DFT results

Calculations on MoSi2-type Au2Al (space group I4/mmm) (+1.6% uniaxial strain along [110]) with DFT (PBEsol) yield a calculated Eg of 0.00 eV. Experimentally, unstrained Au2Al (phase not stated) has a band gap of 0 eV (metallic, no gap). With LDA+U, we obtain for Zn3SSe2 (space group P31m, trigonal) a calculated Eg of 1.33 eV.